r²SCAN+rVV10 predicts that a freestanding corundum-type Al2O3 (α phase, R-3c) nanosheet with (01-12) faces and a thickness of 8 cation layers (indices for (a, b, c) = (4.8, 4.8, 13.0) Å, 2 H2O(ads) per 24 Å² on each side) (remark: not checked against measurements) has a surface excess stress parallel to the cell edge of length 4.75 Å (positive values indicate tension) of 1.39 N/m, a τ⊥ (surface stress normal to the 4.75 Å cell edge, tension positive) of -0.38 N/m and an absolute shear surface stress along the 4.75 Å lattice vector of 0.61 N/m.